DFT results

Q: What does GGA-PBEsol give for RuRh8 in I4/mmm?
A: The formation energy is 0.00 eV per atom.

Task: estimate the HSE result for Fe₂Sb₃ in R3̄c (+1.5% biaxial strain in the (0001) plane, other dimensions held).
Answer: net magnetic moment 1.06 μB per atom